- Sn2VO4 in P42/mbc, tetragonal: DFT-r2SCAN total magnetic moment per atom 0.0 μ_B/atom